DFT results

## Co3Fe2(0001) surface (R-3m), slab thickness = 8.1 Å
DFT (PBEsol) results
electron work function: 4.42 eV